{"formula": "Ba2NiAuAs2", "sg": "P-6m2", "xc": "PET-OMat-S (machine-learned potential)", "remark": "without LO-TO splitting", "maximum zone-center phonon frequency (no LO-TO splitting) [cm-1]": 180}
{"formula": "lanthanum yttriate", "sg": "P-3m1", "case": "at 7.5 GPa", "xc": "HSE06", "calculated electronic band gap [eV]": 5.48}